Computed values

r²SCAN+rVV10 with HSE06 band edges predicts that a carbon-for-nitrogen substitution in hexagonal antiperovskite Ba3SbN has a 300 K emission peak width (FWHM) for capture of a VBM hole by the -1 charge state of 0.33 eV.
r²SCAN+rVV10 with HSE06 band edges predicts that a vacant mercury site in tetragonal MgHg4S5 in I-4m2, #119 (site 4e, (x, y, z) = (0, 0, 0.2), μ limit with the lowest defect E_form) (remark: further charges may be stable) has a midgap formation energy of 1.35 eV.
r²SCAN with HSE06 band edges gives Mg on Li's site in Li3HoSb2 in P-3m1 (site 2d at 1/3 2/3 0.15) (remark: 4f levels left out) a (+/0) defect level above the top of the valence band of 0.13 eV and a (+/0) defect level below the bottom of the conduction band of 0.01 eV.
r²SCAN predicts that the (010) orthorhombic BaIrO2 surface in Cmcm, #63 (outermost layer Ba, subsurface 2 O) has a surface formation energy of 0.65 J/m².
r²SCAN gives substitutional nitrogen paired with interstitial nickel in silicon (remark: the host may rearrange around N_Si–Ni_i(0)) a pairing energy for N_Si^× + Ni_i^× -> (N_Si-Ni_i)^× (isolated defects minus complex) of 0.57 eV.
r²SCAN predicts that the (102) surface of BaUO4 in Pbcm (ending in O over O and 2 O, from the bulk band edges) has an electron affinity χ of 3.85 eV.
r²SCAN predicts that an isolated Al impurity in cubic MnGa4 in Im-3m, #229 (remark: it replaces Ga; with a chemical potential of -0.08 eV for the replaced atom) has an enthalpy of solution from the pure element of 0.04 eV.
r²SCAN predicts that Na on Cu's site next to interstitial H in Cu2O in Pn-3m (remark: Na_Cu–H_i(-1) is lower with its parts further apart; the host may rearrange around H_i(-1)) has a pairing energy for Na_Cu^× + H_i′ -> (Na_Cu-H_i)′ (isolated defects minus complex) of 0.14 eV.